Simulation summary

With LDA, we obtain for the 8-formula-unit SrTiO3 perovskite supercell with 4 Ba substituted for Sr (one quasi-random cell, (110) film at -2% biaxial strain, space group Ama2, pseudocubic axes a ≤ b) (remark: not checked against measurements; for one orientation of the dopants; omits the quantum motion that keeps real SrTiO3 non-polar; includes local shifts around the defects) an average polar displacement of Ti along a of 0.060 angstrom, a site-averaged Ti polar displacement δ_b of 0.060 angstrom and an average polar displacement of Ti along c of 0.000 angstrom.
Calculations on a neutral N atom on Ge's site in H-terminated Ge(001)-(2×1) (slab model with a 1.28 nm² lateral cell) with RPBE//r²SCAN+rVV10 (remark: r2SCAN+rVV10 missed its lab check; may include the trapping of the dopant's carrier) yield an E_seg, 9th → 1st (outermost) layer (negative if favorable) of -1.43 eV, a segregation energy to the 3rd atomic layer from the 9th, under a dimer row (negative = energetically favored) of -0.45 eV, an energy of the atom in the fourth layer under a dimer row relative to the ninth layer of -0.25 eV, a ΔE_seg (L9 → L6), <0 favourable of -0.02 eV and an energy of segregation from the ninth to the first atomic layer, with the H of that site evolved as ½ H2 gas, negative when favourable of -1.17 eV.
With r²SCAN on r²SCAN+rVV10 geometries, we obtain for an N atom (bonded to 2 C and Si; one of 3 alike) of intact adsorbed SiH(NMe2)3 on bare C54-TiSi2(001) (coverage 0.64 per nm²) (remark: the thin slab distorts; the surface is metastable, as it has a lower form; the hole is probably overscreened in this small cell) a final-state partial charge on N from Bader analysis, including the charge of the core hole of -1.35 e and a number of electrons gained by the adsorbate on core-hole formation from Bader analysis, which overestimates the charge transfer of 0.28.
With r²SCAN, we obtain for an O atom (bonded to 2 In and 1 Zn; 3.52 Å from the defect) at an O vacancy with one H 3.5 Å away (charge -1; as H on metal; the missing O was bonded to 3 In and 1 Zn; the metals nearest to the vacant site are Zn at 1.5 Å, Zn at 1.7 Å, Zn at 1.8 Å, Zn at 2.4 Å and Zn at 3.2 Å) in amorphous-phase InGaZnO4 (remark: such values missed their lab check; a learned potential made the glass; metals trap two of the electrons, and in HSE06 such forms are almost never as stable as charge +1; includes a lasting rearrangement of the glass) a nuclear quadrupole coupling constant C_Q of ¹⁷O of 4.72 MHz and a quadrupolar asymmetry parameter η_Q of 0.62.
With HSE06 ΔSCF on r²SCAN geometries, we obtain for the Zr-O pair (Zr_Ga–O_i) in β-gallium oxide [C2/m] (charge -1, on the Ga site with 6 O at 1.94 to 2.07 Å, atom: Zr with 7 O at 2.04 to 2.33 Å, part of the defect) (remark: such values missed their lab check, which had only other elements) a Zr 3d XPS chemical shift vs. Zr on the Ga site (q = +1) of -1.69 eV.
With harmonic transition-state theory on rev-vdW-DF2, we obtain for the reaction Hf(CH3O)(MeCp)2(CH3)* → Hf(MeCp)2(CH3)* + CH3O* on Si-terminated HfSi(210) (axes b < c < a) (remark: this method missed its lab check on barriers; DFT didn't follow the whole path) a log10 k_f(200 °C) in s⁻¹ of 8.8, a log10 k_f(300 °C) in s⁻¹ of 9.4, a log10 k_f(400 °C) in s⁻¹ of 9.9, a common logarithm of the rate constant of the back reaction in s⁻¹ per site, at 300 °C and unit coverages of 5.2 and a common logarithm of the reaction probability per molecule striking the surface from the gas at 300 °C of 0.0.
Calculations on an O atom (bonded to 1 In, 1 Ga and 2 Zn at 1.85 to 2.23 Å) in amorphous In-Ga-Zn oxide (In:Ga:Zn = 1:1:2) (defect-free, quenched sample 7) with r²SCAN with semicore states (remark: such values missed their lab check; a learned potential made the glass) yield a nuclear quadrupole coupling constant C_Q of ¹⁷O of -3.15 MHz.
Calculations on the Ca-Hf pair (Ca_Y–Hf_Y) in cubic yttrium oxide (charge -1, spin 1/2, on the Y site with 6 O at a mean 2.28 Å and the Y site with 6 O at a mean 2.28 Å, about C1 symmetry, nucleus: Ca with 6 O at 2.35 to 2.46 Å, part of the defect, 5.4 Å from the atom with the most spin) with r²SCAN on HSE06 geometries (remark: the isotropic part lacks core polarization) yield an A_iso(⁴³Ca) of -0.65 MHz and an anisotropic ⁴³Ca hyperfine constant b (A∥ = a + 2b) of -0.02 MHz.
Calculations on the transition state of the gas-phase protolysis WH2Cp2 + CH3SH → WH(CH3S)Cp2 + H2 (singlet path) with ωB97X-D3(BJ) yield an abs(ν_imag) of 770 1/cm, a W–H distance for the extra bond between the two reactants of 2.21 angstrom, a Mayer bond order for the additional inter-reactant W-H bond of 0.19 and a Σq_Hirshfeld (atoms of reactant 1) of 0.50 e.
With r²SCAN, we obtain for gallium on the arsenic site near the interface of Al2O3 on cation-terminated In0.5Ga0.5As(001) (2.6 Å into the In0.5Ga0.5As from interface 1, the upper cation-terminated (001) face of In0.5Ga0.5As against Al2O3, site bonded to 2 Ga + 2 In) (remark: one site in one model; includes a wider rearrangement of the stack; not converged with the cell's size; the same calculation in HSE06 missed its lab check) a Hubbard U of the defect level, U_eff, with q = -1 as the middle charge state of -0.12 eV.
Calculations on an In atom (bonded to 5 O; 3.85 Å from the defect) at an O vacancy with one H 2.8 Å away (charge -1; as H on metal; the missing O was bonded to 3 In; the metals nearest to the vacant site are In at 1.5 Å, In at 1.9 Å, In at 2.3 Å, In at 2.8 Å and In at 3.4 Å) in a-InZnO (In:Zn = 5:1) with LAK on r²SCAN geometries (remark: such values missed their lab check, which had only other elements; a learned potential made the glass; metals trap two of the electrons, and in HSE06 such forms are almost never as stable as charge +1) yield a quadrupole coupling constant C_Q of ¹¹⁵In of 84 MHz.
Calculations on a missing C atom near the SiO2/4H-SiC(1-100) interface (in 4H-SiC, 2.0 Å from interface 1, site coordinated by 4 Si) with HISS (remark: one site in one model; the defect moves or rebonds away from this site; the same calculation in HSE06 missed its lab check) yield a defect level (+1/0) above E_V of 4H-SiC of 2.51 eV.
With LAK on r²SCAN geometries, we obtain for the 90 O atoms in amorphous In-Ga-Zn oxide (In:Ga:Zn = 2:1:3) (defect-free, quenched sample 4) (remark: such values missed their lab check; a learned potential made the glass) an absolute oxygen-17 quadrupolar coupling C_Q averaged over all oxygen atoms of 2.97 MHz, a magnitude of the ¹⁷O quadrupole coupling constant C_Q averaged over the 28 atoms with 3 metal nearest neighbors of 4.15 MHz, a magnitude of the ¹⁷O quadrupole coupling constant C_Q averaged over the 59 atoms with 4 metal nearest neighbors of 2.47 MHz and a magnitude of the ¹⁷O quadrupole coupling constant C_Q averaged over the 3 atoms with 5 metal nearest neighbors of 1.92 MHz.
Calculations on bulk layered hexagonal (P63/mmc) GaN with PBEsol on r²SCAN+rVV10 geometries (remark: not checked against measurements) yield an energy relative to bulk wurtzite (P63mc) of 470.8 meV per cation.
With PBEsol on r²SCAN geometries, we obtain for Ir diffusion via vacancies in ditungsten carbide [P-31m] (on the W sublattice, in a pair with one W vacancy) (remark: the same calculation in r2SCAN missed its lab check) a diffusion activation energy at constant vacancy concentration of 2.49 eV.
With transition-state theory on RPBE with r²SCAN+rVV10's prefactor, we obtain for a single Pt adatom at an A step (with a square microfacet) of Au(111) (remark: the same calculation in r2SCAN+rVV10 missed its lab check on barriers; the prefactor is assumed, and may be tenfold off; only a scale, as the barrier is under 3 kT) an exchange rate per path for step descent at 25 °C of 1.6e+12 s⁻¹, an exchange rate per path for step descent at 100 °C of 1.6e+12 s⁻¹, an exchange rate per path for step descent at 250 °C of 1.6e+12 s⁻¹ and an exchange rate per path for step descent at 400 °C of 1.6e+12 s⁻¹.
Calculations on the Mg-P pair (Mg_Si–P_C) in 4H-silicon carbide (4H polytype, charge +1, spin 1, on the quasi-cubic site of C and the quasi-cubic site of Si, about Cs symmetry, nucleus: C with 3 Si at 1.85 to 1.89 Å and 1 Mg at 2.11 Å, with the most spin, mean of 2 alike) with r²SCAN on HSE06 geometries (remark: in a test radical the isotropic part was over 25% off the all-electron value) yield an isotropic ¹³C hyperfine coupling constant of 43.9 MHz and a dipolar ¹³C hyperfine coupling constant T (A∥ = a_iso + 2T) of 25.6 MHz.
Calculations on an O atom (neighbours Ga at 1.83 Å (which has 4 O), Zn at 2.03 Å (4 O), Zn at 2.03 Å (4 O), Zn at 2.11 Å (5 O)) in amorphous Ga-Zn oxide (Ga:Zn = 1:2) (defect-free, quenched sample 3, 1 eV broadening, energy scale calibrated to ZnO's measured peak) with r²SCAN with a full core hole (remark: such values missed their lab check; a learned potential made the glass) yield an onset energy of the oxygen K-edge NEXAFS spectrum at the 0.25 Mb level of 532.34 eV, a centroid energy of the O K-edge absorption spectrum between 528 and 548 eV of 538.57 eV, an energy position of peak 1 of 2 in the O K-edge X-ray absorption near-edge structure of 535.5 eV and an energy position of oxygen K-edge XANES peak 2 of 2 of 544.0 eV.
Calculations on crystalline Mo2Cl10 (P21/c molecular crystal with 4 formula units in the primitive unit cell) with r²SCAN-D4//rev-vdW-DF2 (remark: the same calculation in rev-vdW-DF2 missed its lab check on differences between like compounds; melting and decomposition are ignored; the crystal's vibrations may need more k-points; the crystal's electronic state is unsure) yield a log10(p_vap/Pa) at 25 °C of 1.4, a log10(p_vap/Pa) at 75 °C of 3.3, a log10(p_vap/Pa) at 125 °C of 4.8, a log10(p_vap/Pa) at 175 °C of 5.9 and a subl. temp. (VP = 1 mmHg) of 315 K.
Calculations on a substitutional Al impurity at the B site in h-boron nitride (at the measured lattice, charge -1, spin 1/2, about Cs symmetry, nucleus: B with 3 N at 1.49 to 1.50 Å, with the most spin) with HSE06 (remark: this charge is never the stable one; in a test radical the isotropic part was over 25% off the all-electron value) yield a ¹¹B Fermi contact term A_iso of 48.7 MHz and an axial part b of the boron-11 hyperfine tensor (where A∥ = a + 2b) of 20.7 MHz.
With TASK, we obtain for gallium on the arsenic site near the Al2O3/GaAs(001) interface (As-terminated GaAs) (1.5 Å into the GaAs from interface 2, the lower As-terminated (001) face of GaAs against Al2O3, at a site bonded to 1 Al + 1 As + 2 Ga) (remark: one site in one model; includes a wider rearrangement of the stack; not converged with the cell's size; the same calculation in HSE06 missed its lab check) a Hubbard U of the defect level, U_eff, with q = +1 as the middle charge state of 0.20 eV and a Hubbard U of the defect level, U_eff, with q = 0 as the middle charge state of 0.09 eV.
With RPBE ΔSCF on r²SCAN+rVV10 geometries, we obtain for an N atom (in C2H5N; bonded to 2 C, and to 2 W of the surface) of the adsorbed product of the step NMe2* → MeN=CH2* + H* (earlier: NMe2 is adsorbed alone) on adsorbate-free W(110) (surface concentration Γ = 0.88 nm⁻²) (remark: its lab check passed, but had no case like this; the product may have lower forms) a N 1s core-level binding energy relative to E_F (calibrated against one experimental peak) of 398.66 eV.
Calculations on a substitutional Re impurity at the Ce site in ceria (CeO2) [Fm-3m] with r²SCAN with HSE06 band edges yield a ZPL for capture of a valence-band hole (initial charge state +2) of 2.12 eV, a Franck-Condon shift d_FC for capture of a hole by a center of charge +2 of 0.52 eV, an average vibrational quantum for hole capture by a center of charge +2 of 75 meV, a classical activation barrier to radiationless hole capture at a centre of charge +2 of 1.24 eV and a 300 K emission peak width (FWHM) for capture of a VBM hole by the +2 charge state of 0.49 eV.
Calculations on the Te-vacancy pair (Te_P–V_P) in zinc-blende gallium phosphide (charge +2, atom: P with 4 Ga at 2.31 to 2.39 Å, 3.8 Å from the defect) with r²SCAN ΔSCF (remark: such values missed their lab check, which had only other elements; one k-point can split like atoms by about 0.3 eV) yield a P 2p core-level shift (CLS) referenced to the ideal bulk crystal of 0.76 eV, a P 2p BE shift due to initial-state effects, relative to the perfect lattice of 0.79 eV and a final-state contribution to the P 2p core-level shift relative to the perfect crystal of -0.03 eV.